Simulation summary

Ba2SnSbO6 [P4/mmm] by r2SCAN+rVV10, for the best-conducting or the mean polarisation -> interband onset energy (interband ε₂ = 1, best-conducting or average polarisation) 4.38 eV, lowest plasmon resonance energy (max-conductivity or avg. polarization) 1.76 eV
tetragonal Nb<sub>2</sub>MgCu<sub>4</sub>Te<sub>8</sub> [I-42m, No. 121] by r2SCAN's bands fitted to HSE06's (with spin-orbit coupling) -> E<sub>g</sub> of the adopted band structure in HSE06 with spin-orbit interaction 1.45 eV